Simulation summary

Q: What does PBEsol give for the (100) surface of Y2Cu2Ga [C2/c] (9.1 Å film)?
A: The workfunction is 2.9 eV.

Q: What does vdW-DF3-opt1 give for tetragonal Ru4Rh5 intermetallic [No. 139]?
A: The DOS near E_F (about ±0.2 eV) is 0.948 states/eV per atom.

Q: What does HLE17 give for Be at the Bi position in hexagonal Bi2Ge3O9 [No. 176] (site fraction 1/4)?
A: The total spin moment m_s of the cell is 0.971 μ_B and the largest on-site spin moment is 0.085 μ_B.

Task: estimate the PBEsol result for a neutral vacant S site (site 4 of 5) in monoclinic MgS5SeZn5 [No. 8] (36-atom supercell, elemental reference states).
Answer: E_f 3.8 eV

Q: What does r²SCAN+D3(BJ)-ATM give for a 2D form of orthorhombic AsSbTe3 [No. 62] (2 ML)?
A: The E_vac − E_VBM is 4.9 eV.

Task: estimate the r2SCAN result for a (110)-oriented surface of tetragonal MgRuGa intermetallic [No. 107] (13.5 Å thick layer).
Answer: DOS near E_F (about ±0.2 eV) 0.494 states/eV per atom

Task: estimate the PBEsol result for rhombohedral B18SbY8 [No. 160] (middle impurity pair).
Answer: DOS near E_F (about ±0.4 eV) 0.294 states/eV per atom

Q: What does HSE06 give for a (110)-oriented surface of tetragonal Pt2Ag3 intermetallic [No. 84] (8.9 Å thick layer)?
A: The computed E_gap is 0.0 eV.

Task: estimate the r²SCAN+D3(BJ)-ATM result for O at the C position (next to 4 Hf and 2 Zr) in tetragonal hafnium zirconium carbide (HfZr2C3) [No. 139] (site fraction 1/15).
Answer: DOS near E_F (about ±0.4 eV) 0.150 states/eV per atom

Q: What does r2SCAN give for a (110)-oriented surface of orthorhombic Pd5Sn intermetallic [No. 67] (9.1 Å thick layer)?
A: The workfunction is 4.9 eV.

Q: What does r2SCAN give for B at the N position in hexagonal titanium indium bismuth nitride (Ti4InBiN2) [No. 187] (site fraction 1/8)?
A: The DOS near E_F (about ±0.4 eV) is 0.612 states/eV per atom.

Q: What does HISS give for a (010) slab of copper indium sulfide (CuInS2) (≈8-Å-thick layer with the outermost S substituted by O, indices in the ordered crystal's lattice basis)?
A: The E_vac − E_VBM is 5.8 eV.

Q: What does r²SCAN+rVV10 give for Cr at the Mn position in triclinic AsBiMnO5 [No. 2] (site fraction 1/4)?
A: The total spin moment m_s of the cell is 1 μ_B and the largest on-site spin moment is 4.329 μ_B.

Task: estimate the HSEsol result for a triclinic CsS2SeTi(110) slab [No. 2] (3.4 Å thick layer) (remark: doubtful: the k-mesh, or the interpolation on it, may be too coarse).
Answer: conduction band minimum below the vacuum level 3.2 eV

Q: What does MACE-MPA-0 (machine-learned potential) give for tetragonal manganese copper sulfide (MnCu4S5) [No. 82] (remark: without LO-TO splitting)?
A: The ω_max(Γ) is 358 cm⁻¹.

Q: What does HSE06 give for P substituting for Te (site 1 of 2) in Y8GaTe4S3 [R-3m] (1 in 8)?
A: The ΔE_sub is -0.4 eV.